Computed values

DFT (PBEsol) run on chalcostibite CuSbS2 in Pnma, point defect Ru_{Cu}, 1 in every 8 substituted (remark: doubtful) finished: total spin moment per cell = 0.333 μ_B, max. atomic spin moment ms = 0.149 μ_B
HSEsol run on Au1 Pd7 in Fm-3m, point defect Ni_{Pd} (next to 2 Au and 10 Pd), 1 in every 28 substituted (remark: doubtful) finished: total spin moment per cell = 12.33 μ_B